Simulation summary

Crystal & System & Method & Remark & NQCC C_Q for ²H [MHz] & Electric field gradient asymmetry parameter \\
\hline
a-InGaZnO$_{4}$ at a low density of 5.24 g/cm³ & H atom (neighbours Zn at 1.73 Å (which has 3 O), Zn at 1.78 Å (3 O); nearest O at 2.88 and 2.93 Å) at interstitial H (charge -1; as H on metal; nearest metals Zn at 1.7 Å, Zn at 1.8 Å, Zn at 3.5 Å, Ga at 3.6 Å and In at 3.7 Å) & r²SCAN & such values missed their lab check, which had only other elements; a learned potential made the glass; usually not the lowest form at this charge; includes a lasting rearrangement of the glass & 0.062 & 0.08 \\